First-principles data

Task: estimate the rev-vdW-DF2 result for the reaction Ti(CH3)Cp2* → Ti(CH3)(Cp)* + (Cp)* on Si-terminated C49-TiSi2(021) (axes a < c < b) (remark: DFT didn't follow the whole path).
Answer: Ti-C distance in the transition state (breaking bond) 2.44 Å, magnitude of the transition state's imaginary frequency (rigid slab) 80 cm-1, net Bader charge on the adsorbate in the transition state -0.12 e and zero-point correction to the forward barrier -0.08 eV

Task: estimate the r2SCAN+rVV10 result for the band of the bend of OH bonded to Ru (mixed with the torsion of OH bonded to Si; one mode per cell) at the reacting site after the step O-Ru(C5H5)(CO)2* + H2O → O-Ru(OH)(CO)2* + CpH (earlier: RuCpEt(CO)2 binds at O-H and loses Et as C2H6) on α-cristobalite SiO2(101) with 4.9 single silanols per nm² (1.6 nm² cell) (remark: the product may have lower forms).
Answer: share of the named motion in the band 75 %

Task: estimate the HSE06 (partly with r2SCAN force constants) + T-matrix and Boltzmann transport result for the point defect Fe(Ga) in β-Ga2O3 (octahedral Ga site, charge +1, 2 unpaired electrons, no free-carrier scattering, 1e20 defects/cm³) (remark: the same calculation in r2SCAN missed its lab check on dopants that give free carriers; the defect's scattering is probably a little low; leaves out scattering by the defect's spin or reorientation; the change in the bonds probably reaches beyond the atoms calculated; the longest shear waves are probably too slow).
Answer: mean phonon-defect scattering rate from the force-constant change alone (1 THz) 0.069 ns⁻¹

Task: estimate the r2SCAN ΔSCF on r2SCAN+rVV10 geometries result for a surface Hf atom (bonded to 6 O; 2.1 Å below the adsorbate-free surface's top heavy atom) beside reacted Ta(NtBu)(NEt2)3 (turned into C16H40N4Ta (with H from the slab, on O)) on hydroxylated monoclinic HfO2(-111), with 2.3 terminal OH and 2.3 bridging OH per nm² (coverage 0.57 per nm²) (remark: its lab check passed, but had no case like this; other products may be lower; less sure, as electrons probably drifted into a level that the hole pulls down; less sure for a transition metal in a compound).
Answer: core-level Hf 4f7/2 binding-energy shift (relative to the substrate's own line) 0.11 eV and final-state (screening) part of the Hf 4f7/2 shift (relative to the substrate's own line) -0.04 eV

Task: estimate the HSE06//r2SCAN+rVV10 result for the removal of one surface atom as SiS(g) on initially bare Si(100), with buckled dimers (p(2×2)), after adsorbing 3.4 S per nm² (1.18 nm² cell) (remark: not checked against measurements; a rebuilt layer, which a real surface needn't reach; an upper bound).
Answer: removal energy (at the easiest site found, with any ligands taken from the surface) 3.93 eV

Q: What does rev-vdW-DF2//r2SCAN+rVV10 give for the ligand transfer F* + AlCl(CH3)2 → Cl* + AlF(CH3)2, which hands Cl to a top Ni atom (originally bonded to 5 F) on NiF2(110) (1.20 nm² cell) (remark: r2SCAN+rVV10 missed its lab check on barriers; no saddle was found; the ligand ends on another atom)?
A: The activation barrier (from the adsorbed state) is 1.30 eV.

Task: estimate the r2SCAN on HSE06 geometries result for the point defect Pt(i) in α-GaN (charge +1, spin 1/2, about C1 symmetry, nucleus: Ga with 4 N at 1.89 to 2.10 Å and 1 Pt at 2.45 Å, 2.45 Å from the atom with the most spin).
Answer: net spin on the atom (in its Voronoi cell) 0.001 electrons

Q: What does r2SCAN on r2SCAN+rVV10 geometries give for the reaction Si-Si + NH3 → Si-NH2 + H-Si of one molecule with one Si-Si bond in silicon-rich amorphous SiN:H containing 13 at.% hydrogen (modeled as Si52N56H16) (at the bond with the lowest transition state found) (remark: barely checked against measurements; the glass is a bond-switching model; probably about 0.2 eV too low, to judge by coupled cluster on molecules; a higher saddle may lie on the way)?
A: The activation barrier (from the molecule's lowest state beside the bond) is 1.05 eV.

Q: What does HSE06 on r2SCAN geometries give for Cu_Si at the Si core of the basal-plane 90° Shockley partial dislocation in hexagonal SiC (space group P63mc) (4H polytype, Burgers vector 1/3⟨1-100⟩, line along ⟨11-20⟩, glide plane (0001), core structure: glide set, with the single-period reconstruction, one defect per 12.3 Å of line) (remark: not checked against measurements)?
A: The most stable charge state (at the core, Fermi level at mid-gap) is -1 e, the most stable charge state (in the bulk, Fermi level at mid-gap) is -1 e, the transition level above the bulk valence band (+1/0, at the core) is 1.25 eV, the transition level above the bulk valence band (0/-1, at the core) is 1.41 eV, the transition level above the bulk valence band (+1/0, in the bulk) is 0.05 eV and the transition level above the bulk valence band (0/-1, in the bulk) is 1.23 eV.

Q: What does r2SCAN with HSE06 band edges give for the point defect Bi(Mg) in rutile MgF2 (space group P42/mnm) (remark: a charge may not be stable)?
A: The lowest stable charge is -3 e.

Task: estimate the r2SCAN+rVV10 result for the reaction Ge-Se + H2S → Ge-SH + H-Se of one molecule with one Ge-Se bond in a-GeSe2 (at one 2.39 Å bond picked as typical, with the attacked Ge bonded to 4 Se, and the leaving Se to 2 Ge at an angle of 80° to the bond) (remark: a learned potential made the glass).
Answer: zero-point correction to the energy of the molecule beside the bond before it reacts (relative to the free gas and the empty glass) 0.07 eV, zero-point correction to the transition-state energy (relative to the free gas and the empty glass) 0.04 eV and zero-point correction to the reaction energy (from the free gas and the empty glass) 0.06 eV

Task: estimate the r2SCAN ΔSCF on r2SCAN+rVV10 geometries result for an O atom (in ClMoO2; bonded to Mo, and to W of the surface) of reacted MoO2Cl2 (split into ClMoO2 (on W) and Cl (on W)) on half-monolayer (2×1) phase of O in triply coordinated sites on W(110) (coverage 0.88 per nm²) (remark: not checked against measurements; other products may be lower).
Answer: core-level O 1s binding-energy shift (relative to O bonded to Mo in gaseous MoO2Cl2, after adding the adsorbate-free surface's work function) -2.93 eV, initial-state part of the O 1s shift (relative to O bonded to Mo in gaseous MoO2Cl2, after adding the adsorbate-free surface's work function) 0.06 eV and final-state (screening) part of the O 1s shift (relative to O bonded to Mo in gaseous MoO2Cl2, after adding the adsorbate-free surface's work function) -2.99 eV

Q: What does rev-vdW-DF2 give for an ordered monolayer of the sulfonic acid C6H6O3S (R-SO3H → RSO3* + ½ H2, R = phenyl) on bare TiN(100) (3.74 molecules per nm², 1 per cell) (remark: this kind of calculation missed its lab check; such tilts were far too large)?
A: The tilt of the tails from the surface normal is 39 degrees.

Q: What does PBEsol ΔSCF on r2SCAN+rVV10 geometries give for a C atom (in C8H20N2Si; bonded to N and 3 C; C-N 1.51 Å, C-C 1.52 to 1.53 Å) of reacted SiH2(NHtBu)2 (split into C8H20N2Si (on Ir) and 2 × H (on Ir)) on adsorbate-free Ir (111) facet (coverage 0.63 per nm²) (remark: its lab check passed, but had no case like this; other products may be lower)?
A: The core-level C 1s binding energy (from the Fermi level, calibrated to one measured line) is 285.79 eV.

Task: estimate the transition-state theory on HSE06-D3(BJ)//r2SCAN+rVV10 result for the ligand transfer F* + GeCl4 → Cl* + GeFCl3, which hands Cl to a top Si atom (originally bonded to 3 N and 1 F) on F/NH-terminated β-Si3N4(0001) (6.0 F/nm², 6.0 NH/nm²) (1.50 nm² cell) (remark: r2SCAN+rVV10 missed its lab check on barriers).
Answer: log10 of the rate of crossing the barrier in s⁻¹ (from the gas at 1 Torr, per free site, 150 °C) -24.8, log10 of the rate of crossing the barrier in s⁻¹ (from the gas at 1 Torr, per free site, 250 °C) -19.8, log10 of the rate of crossing the barrier in s⁻¹ (from the gas at 1 Torr, per free site, 350 °C) -16.5, log10 of the rate constant of crossing the barrier in s⁻¹ (from the adsorbed state, 150 °C) -18.7, log10 of the rate constant of crossing the barrier in s⁻¹ (from the adsorbed state, 250 °C) -12.9 and log10 of the rate constant of crossing the barrier in s⁻¹ (from the adsorbed state, 350 °C) -8.9

Q: What does HSE06 on r2SCAN+rVV10 geometries give for AlN with dual cation substitution by Zn (8.33%) and Ti (8.33%) in the layered-hexagonal (h-BN-type) phase, layers held planar (clamped to the wurtzite phase's (0001) plane at -1% biaxial strain, one quasi-random Al40Zn4Ti4N48 cell) (remark: this method missed its lab check)?
A: The computed band gap (counting any defect levels) is 2.35 eV.

Q: What does RPBE//r2SCAN+rVV10 give for the ligand transfer F* + AlCl(CH3)2 → CH3* + AlFCl(CH3), which hands CH3 to a top Zr atom (originally bonded to 6 F; already with 2 CH3 in place of as many F) on (100) surface of β-ZrF4 (1.54 nm² cell) (remark: r2SCAN+rVV10 missed its lab check on barriers; a higher saddle may lie on the way; a lower path may exist; the barrier may be largely the molecule's release from another site; the saddle may be that of another motion)?
A: The activation barrier (from the adsorbed state) is 1.73 eV and the transition-state energy (relative to the separated reactants) is 1.66 eV.

Q: What does r2SCAN+rVV10 give for the perovskite phase of LaLuO3 ((110) film at +2% biaxial strain, space group Pnma) (remark: not checked against measurements; 4f levels left out)?
A: The computed band gap is 5.12 eV.

Task: estimate the self-consistent HSE06 on r2SCAN+rVV10 geometries result for a Hf0.5Zr0.5O2(001) thin-film capacitor (polar Pca21 phase, NiO2-terminated LaNiO3(001) electrodes, short-circuited) (8 cation planes thick, ordered alloy, cubic perovskite LaNiO3 strained to fit the film, abrupt single-domain model, polarization counted from cubic fluorite) (remark: the same calculation in HSE06 missed its lab check; the electrode is strained by up to 6.2%; an electrode reconstructed; a band edge is near the Fermi level in r2SCAN+rVV10, so carriers may spill into the film; a hybrid is unreliable in the metal).
Answer: electron barrier (interface that the polarization points away from) 5.15 eV, electron barrier (interface that the polarization points toward) 4.89 eV, hole barrier (interface that the polarization points away from) 0.61 eV and hole barrier (interface that the polarization points toward) 0.88 eV

Q: What does RPBE on rescaled rev-vdW-DF2 geometries give for the N-terminated (10-11) surface of epsilon-phase TaN containing one Sc-on-Ta point defect at a depth of 0.6 Å (remark: the same calculation in rev-vdW-DF2 missed its lab check on pure metals)?
A: The substitution energy (Sc taken from solid Sc, Ta returned to solid Ta) is -1.80 eV and the segregation energy (from the like site 3.7 Å deep, negative if this site is favored) is -0.62 eV.

Q: What does r2SCAN+rVV10 give for the reaction Cu* + HCl(g) + 2 pyridine(g) → Cu vacancy holding 1 H + CuCl(py)2(g) (py = pyridine) at a top Cu atom (originally bonded to 1 O) on clean Cu2O(111) (1.24 nm² cell) (remark: not checked against measurements; its electronic state is in doubt)?
A: The overall reaction energy per atom removed is -1.07 eV.

Q: What does LAK on r2SCAN geometries give for an O atom (bonded to 1 In and 2 Ga; 3.04 Å from the defect) at two interstitial H from a split H2 (charge 0; as one H on metal and a hydroxyl; the metals nearest to either H are Zn at 1.6 Å, Zn at 1.9 Å, Ga at 2.3 Å, Zn at 2.5 Å and In at 2.7 Å) in amorphous 3:1:2 indium-gallium-zinc oxide (remark: such values missed their lab check; a learned potential made the glass; includes a lasting rearrangement of the glass)?
A: The quadrupole coupling C_Q of ¹⁷O is 4.59 MHz.

Task: estimate the HSE06 hybrid DFT result for the point defect Ni(Hf) in hafnon (HfSiO4) (net spin 3 μB at charge +1 and 2 μB at charge 0) (remark: such barriers missed their lab check, and real ones can be far lower).
Answer: classical capture barrier from the configuration-coordinate curves (hole capture at charge 0) 0.00 eV and Marcus capture barrier (hole capture at charge 0) 0.00 eV

Q: What does one-shot HSE06 on r2SCAN+rVV10 orbitals and geometries give for a substrate-free Hf0.5Zr0.5O2 film with a thickness of 6 cation layers, cut parallel to the (001) plane of the polar Pca21 crystal (polar axis c, Hf and Zr in alternate planes, 1×2 cell, with 2 × (OH⁻ added on the positive face and H⁺ added on the negative face), doped with 2 Dy for Hf and 1 O vacancy per 53 Å² cell, dopants in the outermost cation layer at the polarization's negative face) (remark: the same calculation in r2SCAN+rVV10 missed its lab check; includes a lasting rearrangement of the host; includes the doped film's leaving its phase with the dopants in the middle; includes a move of the O vacancy to the surface with the dopants in the middle)?
A: The segregation energy from the film's middle (negative if favorable) is 0.207 eV per Dy.